DFT results

| Compound | Space group | Case | Functional | Remark | Result |
|---|---|---|---|---|---|
| Heusler SnCo2Mn | - | Mn-site Cr, substituted fraction x = 1/8 | PBEsol | - | average DOS within approximately ±0.4 eV of the Fermi level 0.487 states/eV per atom; spin polarization near the Fermi level 55.06 %; M_tot per cell 39.09 μ_B; largest local magnetic moment (spin contribution) 3.157 μ_B |
| ordered Sr0.5Ca0.5Pt4B | P-31m | neutral missing Pt atom (6-fold site), supercell of 36 atoms | HSEsol | - | average DOS within approximately ±0.4 eV of the Fermi level 0.372 states/eV per atom |
| SnRh2Y | P63/mmc | - | HISS | - | average DOS within approximately ±0.4 eV of the Fermi level 0.483 states/eV per atom |
| Al2ZnY8 | P-1 | Y-site La (next to 2 Al, 10 Y and 1 Zn), substituted fraction x = 1/24 | r2SCAN | - | average DOS within approximately ±0.4 eV of the Fermi level 0.962 states/eV per atom |
| W3TaSe5Te3 | P3m1 | Se-site Cl (site 1 of 5), substituted fraction x = 1/15 | r2SCAN+rVV10 | - | average DOS within approximately ±0.4 eV of the Fermi level 0.330 states/eV per atom |
| MoTi4C5 | R-3m | Ti-site W (site 1 of 2), substituted fraction x = 1/16 | OFR2 | - | average DOS within approximately ±0.4 eV of the Fermi level 0.298 states/eV per atom |
| Y2Ir3Ga | R-3m | neutral Ga vacancy, 24-atom cell | PBEsol | doubtful: the average over energy may be far from the value at the Fermi level itself, and can even change the other way | average DOS within approximately ±0.4 eV of the Fermi level 0.697 states/eV per atom |
| SnZnPdIr | I-4m2 | neutral missing Ir atom, supercell of 32 atoms | r2SCAN+D3(BJ) | - | average DOS within approximately ±0.4 eV of the Fermi level 0.355 states/eV per atom |